When Sr8N4O (F-43m) is calculated with DFT (PBEsol), the electron effective mass is 0.71 m_e.

When WMo4Se10 (Cm) is calculated with r²SCAN+D3(BJ) (remark: doubtful), the electron effective mass is 0.62 m_e.

When a sheet of Sn2O3 (C2/m) (2 layers) is calculated with r²SCAN+D3(BJ)-ATM, the electron effective mass is 0.50 m_e.

When AgCuGa2Te3Se (P1) is calculated with DFT (PBEsol) (remark: doubtful: the gap is so narrow that the bands may be inverted), the electron effective mass is 0.03 m_e.